DFT results

With r²SCAN, we obtain for TiO2(B) (-2% [010] uniaxial strain) a calculated bandgap energy of 3.29 eV. Experimentally, TiO2 (TiO2 (B), C2/m) has a band gap of 3.0 eV (n-type).
Calculations on Al4 Ga1 Hg1 Se8 (F-43m) with PBE yield a calculated bandgap energy of 0.00 eV.